We ran rev-vdW-DF2 on CuAlPBr (space group R3m) and found that its density of states within about 0.2 eV of the Fermi level is 0.427 states/eV per atom and its mean Fermi velocity is 5.040 10⁵ m/s.
When the (110) surface of CsTlClBr (space group P4mm) (3.4 Å film) is calculated with GGA-PBEsol (remark: doubtful: it includes the strain energy of another functional's geometry), the surface energy is 0.1 J/m2.
When the GaAlS3 (0 1 0) surface (space group Cc) (t_film = 12.8 Å) is calculated with PW91, the calculated band gap is 2.1 eV.
We ran GGA-PBEsol on O_N (site 2 of 8) in Ge2SiN4 (space group Pm) (12.5% O-doped) and found that its net spin moment of the cell is 0.954 μB and its largest spin moment on one atom is 0.153 μB.
We ran PBEsol+D3(BJ) on ordered InP0.25Sb0.75 (space group Cm) (remark: doubtful: it includes the strain energy of another functional's geometry) and found that its formation energy is 0.0 eV/atom.
When B20 CoSi is calculated with PW91 (remark: doubtful: it includes the strain energy of another functional's geometry), the formation energy is -0.6 eV/atom. Experimentally, it has a formation enthalpy of -100.42 kJ/mol.
When the ordered Hg0.5Zn0.5Te (11-20) surface (space group R3m) (t_film = 8.9 Å) is calculated with GGA-PBEsol, the mean distance to the nearest neighbour is 2.640 Å, the distance between the film's outermost nuclei is 7.498 Å and the shortest distance between two atoms is 2.582 Å.
When the CoCu2 (1 0 0) surface (space group C2/m) (t_film = 18.4 Å) is calculated with r²SCAN, the density of states within about 0.2 eV of the Fermi level is 0.601 states/eV per atom, the spin polarisation near the Fermi level is -49.44 % and the largest spin moment on one atom is 1.941 μB.
We ran GGA-PBEsol on the rock-salt ScN (0 0 1) surface (t_film = 4.5 Å) and found that its mean distance to the nearest neighbour is 2.118 Å, its distance between the film's outermost nuclei is 2.119 Å and its shortest distance between two atoms is 2.118 Å.
We ran PBE+D3(BJ) on Vac_Br⁰ in SbSBr (space group Pnma) (periodic cell with 24 atoms) and found that its mean outward shift of the defect site's first shell of neighbours is -0.130 Å and its largest shift of a host atom is 0.172 Å.
When a (110)-oriented film of LiI (around 11 Å in thickness) is calculated with HSE06@PBE, the calculated smallest direct gap is 4.470 eV.
When Al_Zn (site 1 of 2) in ordered ZnSn0.5Si0.5N2 (space group Pc) (25% Al-doped) is calculated with r²SCAN, the calculated widest gap near the Fermi level is 1.830 eV and the calculated gap between filled and empty levels is 0.000 eV.